First-principles data

HSE gives ZnMoO2Br4 in C2 a calculated E_g^dir of 2.49 eV.
HSE gives Cs3TlF6 in Fm-3m a calculated E_gap of 5.56 eV.
r²SCAN+rVV10, from the optical spectrum predicts that Zr2CBr2 MXene (wavelength: 633, thickness: 10) has a plasma frequency ω_p of the free electrons of 2.21 eV.
r²SCAN predicts that Pt3ZnGa2 in P6/mmm has a formation energy per atom of -0.59 eV/atom.